First-principles data

[DFT-HSE06] MoSnPt3Se10 in P3m1, trigonal (remark: doubtful: it includes the strain energy of another functional's geometry): ΔEf = -0.40 eV atom⁻¹
[vdW-DF2] Re3S4Se2 in P3m1, trigonal (remark: doubtful: it includes the strain energy of another functional's geometry): ΔEf = -0.15 eV atom⁻¹
[DFT-HSE06] Fr3RbAu4 in Pmmm, orthorhombic: ΔEf = -0.20 eV atom⁻¹
[rVV10] C4Br6 in C2/m, monoclinic: ΔEf = 0.20 eV atom⁻¹
[DFT-HSE06] LaLiCdAs2 in P3m1, trigonal: ΔEf = -1.07 eV atom⁻¹
[SevenNet-l3i5 (machine-learned potential)] CsNdO2 in R-3m, rhombohedral: ΔEf = -2.52 eV atom⁻¹
[SG4] InGaPSb in R3m (remark: doubtful: it includes the strain energy of another functional's geometry): ΔEf = -0.01 eV atom⁻¹
[DFT-PBEsol] CuAl5Se8 in F-43m: ΔEf = -0.77 eV atom⁻¹
[r2SCAN+D3(BJ)] InSe in P63/mmc, hexagonal, started as wurtzite: ΔEf = -0.43 eV atom⁻¹; vs measured: InSe (phase not stated): formation enthalpy = -120 kJ/mol, or -0.622 eV/atom
[DFT-PBEsol] Mn4Co3Pt in P4/mmm, tetragonal: ΔEf = -0.03 eV atom⁻¹
[SevenNet-0 (machine-learned potential)] V6NiGa in Pm-3, cubic: ΔEf = -0.17 eV atom⁻¹
[DFT-r2SCAN] NbW3NiSi7 in Pmm2, orthorhombic (remark: doubtful: it includes the strain energy of another functional's geometry): ΔEf = 0.16 eV atom⁻¹
[DFT-r2SCAN] LaSnO2Br in Cm, monoclinic: ΔEf = -2.52 eV atom⁻¹
[DFT-PBEsol] CsAgBr2 in P4/nmm, tetragonal: ΔEf = -1.18 eV atom⁻¹
[DFT-r2SCAN] SnTe3 in P4/nmm, tetragonal: ΔEf = -0.08 eV atom⁻¹
[DFT-r2SCAN] Mg3Lu4Ga in P4/mmm, tetragonal: ΔEf = -0.21 eV atom⁻¹